RhPt5Ge2 [P-1] by r2SCAN → magnetic moment 0.00 Bohr magnetons per atom
CaIrO3 [Cmcm] by r2SCAN → heat of formation -1.90 eV/atom